1. amorphous InGaZnO4 of low density (5.24 g/cm³), In atom (bonded to 5 O at 2.00 to 2.65 Å), defect-free, quenched sample 8: r2SCAN with semicore states (remark: such values missed their lab check, which had only other elements; a learned potential made the glass) C_Q(¹¹⁵In) -375 MHz
2. a-InZnO (In:Zn = 1:1), In atom (bonded to 6 O; to 5 O without the defect; 2.71 Å from the defect) at interstitial H (charge -1; as a hydroxyl; nearest metals In at 2.6 Å, In at 2.7 Å, In at 2.7 Å, Zn at 2.9 Å and Zn at 3.1 Å): DFT-r2SCAN (remark: such values missed their lab check, which had only other elements; a learned potential made the glass; metals trap two of the electrons, and in HSE06 such forms are almost never as stable as charge +1; includes a lasting rearrangement of the glass) C_Q(¹¹⁵In) 139 MHz, quadrupole asymmetry parameter η 0.79